Nb4CrFeB4 [P4/m]
functional: r²SCAN
element-resolved orbital moment for the most magnetic element: 0.054 μB
E_mix (ref. Nb2FeB2 and Nb2CrB2, both P4/mbm): -6.336 meV atom⁻¹
VRH Poisson's ratio: 0.210
speed of sound (longitudinal, polycrystalline): 8.149 km/s
aggregate shear-wave velocity V_S: 4.940 km/s
Debye temperature (elastic): 721.6 K

MnS2 (manganese disulfide) [R-3m]
functional: rVV10
element-resolved orbital moment for the most magnetic element: 0.002 μB